Simulation summary

| crystal | system | theory | remark | result |
|---|---|---|---|---|
| amorphous Al$_2$O$_3$ with a surface OH density of 7.2 nm⁻² | F atom (bonded to Cl, and to Al of the surface) of intact adsorbed ClF3, surface coverage 0.90 nm⁻² | PBEsol ΔSCF on r²SCAN+rVV10 geometries | not checked against measurements; one small patch, and a learned potential made the glass; the surface is metastable, as it has a lower form; at best metastable, as a reacted form is lower | F 1s core-level binding energy shift ΔE$_B$ referenced to F in the 1.71 Å F–Cl bond of the free ClF$_3$ molecule -2.64 eV |
| wurtzite GaN with Y on 16.7% of the cation sites | (0001) film at -3% biaxial strain, one quasi-random Ga40Y8N48 cell, lowest unconstrained path found for polarization reversal in 48 formula units | r2SCAN | not checked against measurements | switching barrier E$_b$ 92.8 meV per formula unit |